Crystal, Space group, Method, Result
Sn2ZnAuSr2, "P-6m2, #187", r2SCAN, electric field gradient Vzz at Au 26.6 ×10²¹ V/m²; EFG asymmetry (Au) 0.00
AuYAs2, "Cmce, #64", r2SCAN, electric field gradient Vzz at Au 7.85 ×10²¹ V/m²; EFG asymmetry (Au) 0.45; magnitude of CQ(Au) 104 MHz; highest ν_NQR(Au) 53.6 MHz
Ca4AuIn, C2/c, r2SCAN, electric field gradient Vzz at Au 17.1 ×10²¹ V/m²; EFG asymmetry (Au) 0.33; magnitude of CQ(Au) 226 MHz; highest ν_NQR(Au) 115 MHz
AuPdLaSi2, "I-4m2, #119", r2SCAN, electric field gradient Vzz at La 0.38 ×10²¹ V/m²; magnitude of CQ(La) 1.88 MHz; highest ν_NQR(La) 0.404 MHz; electric field gradient Vzz at Pd -0.48 ×10²¹ V/m²
IrOsGd2P2O2, "P-4m2, #115", r2SCAN, electric field gradient Vzz at Os 12.4 ×10²¹ V/m²; EFG asymmetry (Os) 0.00
IrNi4Co3, "C2/m, #12", r2SCAN, electric field gradient Vzz at Ir -7.71 ×10²¹ V/m²; EFG asymmetry (Ir) 1; magnitude of CQ(Ir) 152 MHz; highest ν_NQR(Ir) 87.7 MHz
Pt2NdB, "P6_222, #180", r2SCAN, electric field gradient Vzz at Pt 21.5 ×10²¹ V/m²; EFG asymmetry (Pt) 0.55
Ca3PdAu, P21/c, r2SCAN, electric field gradient Vzz at Au -11.0 ×10²¹ V/m²; EFG asymmetry (Au) 0.30
IrRh5V2, "Amm2, #38", r2SCAN, electric field gradient Vzz at Ir 6.93 ×10²¹ V/m²; EFG asymmetry (Ir) 0.92; magnitude of CQ(Ir) 137 MHz; highest ν_NQR(Ir) 77.3 MHz
Y2CoPt, Amm2, r2SCAN, electric field gradient Vzz at Co -0.75 ×10²¹ V/m²; magnitude of CQ(Co) 7.61 MHz; highest ν_NQR(Co) 1.59 MHz; electric field gradient Vzz at Pt 22.6 ×10²¹ V/m²; EFG asymmetry (Pt) 0.68
Ca2AuZn2P3, P63/mmc, r2SCAN, electric field gradient Vzz at Au 59.5 ×10²¹ V/m²; EFG asymmetry (Au) 0.00
Sn5Pt2Ca5, "C2/m, #12", r2SCAN, electric field gradient Vzz at Pt 23.0 ×10²¹ V/m²; EFG asymmetry (Pt) 0.29